Task: estimate the PET-OMat-S (machine-learned potential) result for Y4RuCu3 [P4/mmm] (remark: without LO-TO splitting).
Answer: ω<sub>max</sub>(Γ) 196 cm-1

Q: What does DFT (PBEsol) give for La<sub>2</sub>GeS<sub>5</sub> [Pbam] (remark: without LO-TO splitting)?
A: The ω<sub>max</sub>(Γ) is 321 cm-1.

Task: estimate the MACE-MPA-0 (machine-learned potential) result for RhPt<sub>3</sub>In [Cmcm] (remark: without LO-TO splitting).
Answer: ω<sub>max</sub>(Γ) 178 cm-1

Task: estimate the DFT (PBEsol) result for Rh<sub>2</sub>ZnIn<sub>2</sub> [P4/mbm] (remark: without LO-TO splitting).
Answer: ω<sub>max</sub>(Γ) 256 cm-1

Q: What does SevenNet-0 (machine-learned potential) give for KRuTeO6 [P312] (remark: not the ground state; without LO-TO splitting)?
A: The ω<sub>max</sub>(Γ) is 571 cm-1.

Task: estimate the MACE-MPA-0 (machine-learned potential) result for Sc2Cu2Zn [P4/mbm] (remark: without LO-TO splitting).
Answer: ω<sub>max</sub>(Γ) 229 cm-1

Task: estimate the PET-OMat-S (machine-learned potential) result for RuFeIrSi [F-43m] (remark: without LO-TO splitting).
Answer: ω<sub>max</sub>(Γ) 265 cm-1

Q: What does PET-MAD-S 1.6 (machine-learned potential) give for Pb<sub>2</sub>Cd<sub>2</sub>S<sub>3</sub>Te [Cm] (remark: without LO-TO splitting)?
A: The ω<sub>max</sub>(Γ) is 234 cm-1.

Q: What does DFT (PBEsol) give for CsAgSnCl<sub>6</sub> [P312] (remark: without LO-TO splitting)?
A: The ω<sub>max</sub>(Γ) is 289 cm-1.

Task: estimate the PET-MAD-S 1.6 (machine-learned potential) result for CaRh<sub>2</sub>Al<sub>2</sub> [P4/nmm] (remark: without LO-TO splitting).
Answer: ω<sub>max</sub>(Γ) 343 cm-1

Q: What does PET-OMat-S (machine-learned potential) give for Au4Cu4In [I4/m] (remark: doubtful: it relaxed to a cell whose proportions differ from the given one's by over 8%; without LO-TO splitting)?
A: The ω<sub>max</sub>(Γ) is 200 cm-1.

Q: What does DFT (PBEsol) give for SrNiCuSi [R3m] (remark: without LO-TO splitting)?
A: The ω<sub>max</sub>(Γ) is 358 cm-1.